compound  space group  theory  result  experimental value
Na2FeU2(C2O4)6·4H2O  P-1  r2SCAN+U  elastic constant (C45) -3.9 GPa; elastic constant (C46) -1.7 GPa; elastic constant (C56) -0.2 GPa  -
SrLaPt2  Amm2  r²SCAN  absorption of a small sphere in water (400 to 700 nm) 13 μm²/μm³; absorption of a small sphere in water (700 to 1350 nm) 8.4 μm²/μm³  -
tetragonal Cs$_{3}$Au$_{2}$I$_{7}$  I4/mmm, no. 139  r2SCAN+rVV10  absorption of a small sphere in water (400 to 700 nm) 20 μm²/μm³; absorption of a small sphere in water (700 to 1350 nm) 18 μm²/μm³  -
Ca2Pd3In  R-3m  r²SCAN  mean Bader charge (Ca) 1.35 e; mean Bader charge (Pd) -0.91 e; mean Bader charge (In) 0.02 e  -
monoclinic Na$_{3}$Ca$_{2}$AmO$_{6}$  C2/m, no. 12  r2SCAN shifted to the HSE06 gap  refractive index at 589 nm (perpendicular to the ab plane) 1.86; refractive index at 589 nm (along b) 1.96; refractive index at 589 nm (along a) 1.97  -
rhombohedral CaY$_{4}$Se$_{5}$  R$\bar{3}$m, no. 166  r²SCAN  unscreened plasma energy of free electrons 3.78 eV; least unscreened plasma energy over polarisations 1.86 eV; lowest plasmon 2.44 eV; width of clear window above plasmon 0.00 eV; plasmonic quality −ε1/ε2 at 633 nm 2.1; sunlight absorbed by an opaque piece 38 %  -
tetragonal La$_{2}$RuPd  P4/mmm, no. 123  r²SCAN  plasma frequency 3.30 eV; rms Fermi velocity 6.31 ×10⁵ m/s; resistivity times mean free path 29.8 ×10⁻¹⁶ Ω m²; lowest plasma frequency 3.21 eV; highest plasma frequency 3.46 eV; resistivity times mean free path along best axis 27.0 ×10⁻¹⁶ Ω m²  -
tetragonal Pt$_{2}$ZnAl  P4/mmm, no. 123  r²SCAN  colour CIELAB (L*) 75; colour CIELAB (a*) 8; colour CIELAB (b*) 7; colour CIELAB (C*) 10  -
Co6OF11  Cm  r2SCAN+U  volume 11.5 Å³/atom  -
monoclinic Na$_{2}$Sc$_{2}$TcO$_{6}$  C2/m, no. 12  r2SCAN shifted to the HSE06 gap  refractive index at long wavelengths 1.93; electronic permittivity 3.74; refractive index at 589 nm 1.98; birefringence at long wavelengths 0.187; birefringence at 589 nm 0.204; Abbe number 31  -
tetragonal ScCo$_{2}$RhC  P4/mmm, no. 123  r²SCAN  quadrupole coupling size (Co) 22.4 MHz; highest NQR line (Co) 4.40 MHz; field gradient Vzz (Rh) -5.78 ×10²¹ V/m²; field gradient's asymmetry (Rh) 0.00; field gradient Vzz (C) 0.27 ×10²¹ V/m²; field gradient's asymmetry (C) 0.00  -
BaRhZn2Ga  P4/mmm  r²SCAN  permittivity at 633 nm (ε1) 12; permittivity at 633 nm (ε2) 13  -
tetragonal YPt$_{2}$Al$_{2}$  I4/mmm, no. 139  r²SCAN  width of hyperbolic range 0.00 eV; mean interband ε2 from 800 to 2500 nm 36  -
triclinic C$_{4}$H$_{10}$ClNO  P$\bar{1}$, no. 2  r2SCAN+rVV10  bulk over shear modulus 2.39; longitudinal sound speed 4.04 km/s; transverse sound speed 2.10 km/s; mean sound speed 2.35 km/s; Debye temperature 339 K; minimum lattice thermal conductivity 1.1 W/(m K)  -
tetragonal Rh$_{2}$MoO$_{6}$  P4$_{2}$/mnm, no. 136  r²SCAN  states at the Fermi level 0.27 per eV per atom  -
orthorhombic KSrP  Pnma, no. 62  HSE06  theoretical band gap 1.96 eV  -
LaIr2GeAs  P4/nmm  r²SCAN  interband ε2 (3 eV) 12; interband ε2 (5 eV) 11  -
Ag3SbS3  P21/c  HSE06  theoretical least direct gap 2.34 eV; theoretical band gap with spin-orbit coupling 2.28 eV; theoretical least direct gap with spin-orbit coupling 2.32 eV  Ag3SbS3 (pyrargyrite, R3c): band gap 1.8 eV
orthorhombic V$_{3}$Rh  Cmcm, no. 63  r²SCAN  absorption of a small sphere in water (400 to 700 nm) 9.9 μm²/μm³; absorption of a small sphere in water (700 to 1350 nm) 2.5 μm²/μm³  -
double perovskite La2NiRuO6  -  r2SCAN+U  bulk over shear modulus 3.15; longitudinal sound speed 5.75 km/s; transverse sound speed 2.72 km/s; mean sound speed 3.06 km/s; Debye temperature 394 K; minimum lattice thermal conductivity 1.2 W/(m K)  -
trigonal TiTa$_{3}$C$_{2}$As$_{2}$  P3m1, no. 156  r²SCAN  resistivity times mean free path along worst axis 19.2 ×10⁻¹⁶ Ω m²  -
C18H12F3NO3  P-1  r2SCAN+rVV10  energy of formation -0.35 eV/atom  -
cubic Y$_{3}$ZrO  Pm$\bar{3}$m, no. 221  r²SCAN  volume 23.3 Å³/atom  -
Tl2SeS2  Cmc21  r2SCAN+SOC  valence spin splitting 0.00 meV; conduction spin splitting 120 meV  -
monoclinic Pb(XeF$_{2}$)$_{3}$(PF$_{6}$)$_{2}$  C2/m, no. 12  r2SCAN+rVV10  electron mass (at 2° from a) 0.92 m_e; electron mass (along b) 1.8 m_e; electron mass (at 2° from the normal to the ab plane) 7.2 m_e  -
orthorhombic LaY$_{4}$Te$_{5}$  Immm, no. 71  r2SCAN+rVV10  absorption of a small sphere in water (400 to 700 nm) 27 μm²/μm³; absorption of a small sphere in water (700 to 1350 nm) 18 μm²/μm³  -
tetragonal Ir$_{2}$MnGa  P4/mmm, no. 123  r²SCAN  electrons per atom (filled shells, Ir 5d) 8.1; band centre from the Fermi level (filled shells, Ir 5d) -3.29 eV; electrons per atom (filled shells, Mn 3d) 5.5; band centre from the Fermi level (filled shells, Mn 3d) -3.04 eV; electrons per atom (filled shells, Ga 4s) 1.1; band centre from the Fermi level (filled shells, Ga 4s) -8.25 eV  -
monoclinic Rb$_{2}$ZrBr$_{8}$  C2/m, no. 12  HSE06  theoretical band gap 2.92 eV  -
La2PdZn4Si3  P-4m2  r²SCAN  volume 18.6 Å³/atom  -
orthorhombic YMg$_{2}$Zn  Cmcm, no. 63  r²SCAN  absorption of a small sphere in water (400 to 700 nm) 25 μm²/μm³; absorption of a small sphere in water (700 to 1350 nm) 3.4 μm²/μm³  -
rhombohedral Na$_{4}$Y$_{3}$CrS$_{8}$  R$\bar{3}$m, no. 166  r²SCAN  hole mass (in the ab plane) 0.92 m_e; hole mass (along c) 5.4 m_e  -
FeSbS  P21/c  r²SCAN  mean Bader charge (Fe) 0.36 e; mean Bader charge (Sb) 0.38 e; mean Bader charge (S) -0.74 e  -